gaseous WOCl4(NHMe2)⁻, doublet, anion of: tetrachloro(dimethylamine)oxotungsten by ωB97X-D3(BJ) → smallest Cl–W–N bond angle 77 degrees, widest Cl–W–N angle 85 degrees, smallest Cl–W–O bond angle 99 degrees, widest Cl–W–O angle 100 degrees, ∠N–W–O 174 degrees